We ran r2SCAN on a Ta dopant on a Sc site (Ta_Sc) in Sc2Se in #194 (1 out of 16) and found that its DOS within ~0.4 eV of E_F is 1.139 states/eV per atom. We ran r2SCAN+rVV10 on a Pt dopant on an Ir site (Pt_Ir) (site 1 of 2) in Al2CoHf2Ir2Ni in #115 (1 out of 8) (remark: doubtful) and found that its DOS within ~0.4 eV of E_F is 0.362 states/eV per atom, its spin polarisation of the electronic states near the Fermi level is 33.96 %, its net μ_spin per cell is 5.379 Bohr magnetons and its largest on-site spin moment is 1.480 Bohr magnetons.